Simulation summary

| formula | space group | functional | room-temperature resistivity [micro-ohm cm] |
|---|---|---|---|
| DySb | Fm-3m | r2SCAN | 22.0 |